{"formula": "Ag3ZnO2", "sg": "P21/m", "xc": "DFT (r2SCAN)", "volume [Å³ per atom]": 14.7}
{"formula": "Ga2HfN5Ta", "sg": "Pca2_1", "xc": "DFT (r2SCAN)", "volume [Å³ per atom]": 12.2}
{"formula": "FeO12Ti5", "sg": "F222", "xc": "r2SCAN+U", "volume [Å³ per atom]": 11.4}
{"formula": "Al2CoGa", "sg": "Cm", "xc": "DFT (r2SCAN)", "volume [Å³ per atom]": 14.3}
{"formula": "HfZnSi2", "sg": "Pmm2", "xc": "DFT (r2SCAN)", "volume [Å³ per atom]": 16.0}
{"formula": "O4Zn2Zr", "sg": "Pca2_1", "xc": "DFT (r2SCAN)", "volume [Å³ per atom]": 11.5}
{"formula": "NiO6Y3", "sg": "P2_1/c", "xc": "r2SCAN+U", "volume [Å³ per atom]": 12.5}
{"formula": "Bi5Pd4SrY3", "sg": "P-4m2", "case": "spin polarization neglected", "xc": "DFT (r2SCAN)", "volume [Å³ per atom]": 27.1}
{"formula": "Co6Ga5Ge", "sg": "Cmmm", "xc": "DFT (r2SCAN)", "volume [Å³ per atom]": 11.7}
{"formula": "MnNi2O4", "sg": "Imma", "xc": "r2SCAN+U", "volume [Å³ per atom]": 9.7}
{"formula": "W2FePd", "sg": "Cmme", "xc": "DFT (r2SCAN)", "volume [Å³ per atom]": 14.8}
{"formula": "Cd3Pr2Sb4", "sg": "Cmcm", "case": "spin polarization neglected", "xc": "r2SCAN+rVV10", "volume [Å³ per atom]": 26.5}
{"formula": "Mg2MnO4V", "sg": "I-4m2", "xc": "r2SCAN+U", "volume [Å³ per atom]": 9.9}
{"formula": "Cs2Sn2Zn3", "sg": "R-3m", "xc": "DFT (r2SCAN)", "volume [Å³ per atom]": 45.7}
{"formula": "Ag4PtSe3", "sg": "P-1", "xc": "r2SCAN+rVV10", "volume [Å³ per atom]": 19.8}
{"formula": "O5SnSr4", "sg": "P-1", "xc": "DFT (r2SCAN)", "volume [Å³ per atom]": 17.8}